hexagonal Hf6PtAl2 (P-62m), pressurized to 6 GPa by r2SCAN => softest optical mode frequency at q = 0 (negative if unstable) 88.29 1/cm
rhombohedral HfS2 (R-3m) by vdW-DF2 => softest optical mode frequency at q = 0 (negative if unstable) 119.0 1/cm
B2 FeSi, (110)-plane biaxial strain: -2% by r2SCAN => softest optical mode frequency at q = 0 (negative if unstable) 313.3 1/cm
monoclinic Na2Li2HfO4 (C2/m) by PET-OMat-S (machine-learned potential) => softest optical mode frequency at q = 0 (negative if unstable) 130.3 1/cm, mean phonon thermal conductivity κph at a temperature of 300 K 7.887 W/(m K), average lattice thermal conductivity of the isotopically pure crystal at 300 K 7.926 W/(m K)
tetragonal CsLiZnS2 (I-4m2) by r2SCAN+D3(BJ) => softest optical mode frequency at q = 0 (negative if unstable) 68.75 1/cm, average high-frequency dielectric constant 4.285, long-wavelength index of refraction (isotropic average) 2.070, optical birefringence (extraordinary minus ordinary) -0.117
LaIBr2 (Cmc21), +2% uniaxial strain along [100], other dimensions held by rVV10 => softest optical mode frequency at q = 0 (negative if unstable) 46.58 1/cm
tetragonal MgHf2Au3 (P4/mmm), pressurized to 2.5 GPa by PET-OMat-S (machine-learned potential) => softest optical mode frequency at q = 0 (negative if unstable) 50.91 1/cm
monoclinic CdInGaSe2Te2 (C2), pressurized to 1 GPa by PBEsol => softest optical mode frequency at q = 0 (negative if unstable) 47.78 1/cm
orthorhombic Ba2Ag2In (Immm) by PET-MAD-S 1.6 (machine-learned potential) => softest optical mode frequency at q = 0 (negative if unstable) 56.78 1/cm
tetragonal K4IClBr2 (I-4) by PBEsol => softest optical mode frequency at q = 0 (negative if unstable) 31.69 1/cm, average high-frequency dielectric constant 2.120, long-wavelength index of refraction (isotropic average) 1.456, optical birefringence (extraordinary minus ordinary) -0.002
tetragonal V3Ni2 (I4/mmm), uniaxial [001] strain of +2% by PBEsol => softest optical mode frequency at q = 0 (negative if unstable) 115.2 1/cm
4H-ZnS (P63mc), +2.4% uniaxial strain along [11-20] by r2SCAN => softest optical mode frequency at q = 0 (negative if unstable) 56.26 1/cm, mean phonon thermal conductivity κph at a temperature of 300 K 27.40 W/(m K), phonon thermal conductivity κph in the plane normal to c at 300 K 28.22 W/(m K), c-axis lattice thermal conductivity at 300 K 25.75 W/(m K), average lattice thermal conductivity of the isotopically pure crystal at 300 K 29.42 W/(m K); vs measured: ZnS (cubic, F-43m): thermal conductivity 27 W/(m K) (single crystal, undoped); unstrained ZnS (F-43m): thermal conductivity 27 W/(m K) (m-ZnS grade); unstrained ZnS (wurtzite, P63mc): thermal conductivity 27 W/(m K) (in the basal plane)
tetragonal AgAlSiSe4 (I-4) by PET-OMat-S (machine-learned potential) => softest optical mode frequency at q = 0 (negative if unstable) 45.26 1/cm
tetragonal Cs2GeF2Cl4 (I4/mmm), pressurized to 4 GPa by r2SCAN+D3(BJ) => softest optical mode frequency at q = 0 (negative if unstable) 19.28 1/cm, average high-frequency dielectric constant 2.851, long-wavelength index of refraction (isotropic average) 1.689, optical birefringence (extraordinary minus ordinary) -0.072
hexagonal LaCuSb (P-6m2) by r2SCAN => softest optical mode frequency at q = 0 (negative if unstable) 41.58 1/cm
orthorhombic Ga5AlN6 (Pmm2) by r2SCAN => softest optical mode frequency at q = 0 (negative if unstable) 109.7 1/cm, average high-frequency dielectric constant 5.241, long-wavelength index of refraction (isotropic average) 2.289
trigonal CsSnO6I (P312) by SevenNet-0 (machine-learned potential) => softest optical mode frequency at q = 0 (negative if unstable) 45.63 1/cm
Zr2N2Te (P63/mmc), -1% biaxial strain in the (0001) plane by HSE06 => softest optical mode frequency at q = 0 (negative if unstable) 69.41 1/cm
rhombohedral Ga3Al2PAs4 (R3m), uniaxially strained by -2.4% along [11-20], zero transverse strain by PET-OMat-S+D3(BJ) (machine-learned potential) => softest optical mode frequency at q = 0 (negative if unstable) 42.36 1/cm
VCu3 (Pm-3m) by MACE-MPA-0 (machine-learned potential) => softest optical mode frequency at q = 0 (negative if unstable) 137.3 1/cm
AlBAsSb (Pmm2), -0.5% biaxial strain in the (001) plane by PBEsol => softest optical mode frequency at q = 0 (negative if unstable) 64.84 1/cm, mean phonon thermal conductivity κph at a temperature of 300 K 40.78 W/(m K), average lattice thermal conductivity of the isotopically pure crystal at 300 K 41.86 W/(m K)
InAl3N3Sb (Pm) by PBEsol => softest optical mode frequency at q = 0 (negative if unstable) 78.42 1/cm
Ti2TaSb (P4/mmm) by LDA => softest optical mode frequency at q = 0 (negative if unstable) 126.5 1/cm
rhombohedral HgZnSSe (R3m), (0001)-plane biaxial strain: -1.5% by Stillinger-Weber (force field) => softest optical mode frequency at q = 0 (negative if unstable) 40.58 1/cm
InGa5As6 (Pmm2) by r2SCAN => softest optical mode frequency at q = 0 (negative if unstable) 51.48 1/cm, mean phonon thermal conductivity κph at a temperature of 300 K 22.16 W/(m K), average lattice thermal conductivity of the isotopically pure crystal at 300 K 22.41 W/(m K)
monoclinic GaIn3As2PSb (Cm) by r2SCAN => softest optical mode frequency at q = 0 (negative if unstable) 52.08 1/cm
orthorhombic BaCaGa4O8 (Imm2), pressurized to 20 GPa by r2SCAN => softest optical mode frequency at q = 0 (negative if unstable) 105.2 1/cm, average high-frequency dielectric constant 3.439, long-wavelength index of refraction (isotropic average) 1.855
orthorhombic MgGa2Se4 (Cmcm) by SevenNet-0 (machine-learned potential) => softest optical mode frequency at q = 0 (negative if unstable) -108.3 1/cm
tetragonal Rb2HgF5 (P4/mmm) by PET-MAD-S 1.6 (machine-learned potential) => softest optical mode frequency at q = 0 (negative if unstable) 37.84 1/cm
Ba2IrNiO6 (Fm-3m), +1% biaxial strain in the (001) plane by r2SCAN => softest optical mode frequency at q = 0 (negative if unstable) 120.5 1/cm
rhombohedral Al2PSb (R3m) by HSE06 => softest optical mode frequency at q = 0 (negative if unstable) 47.45 1/cm
rock-salt ScSe (Fm-3m), +1.5% biaxial strain in the (110) plane by optB88-vdW => softest optical mode frequency at q = 0 (negative if unstable) 209.6 1/cm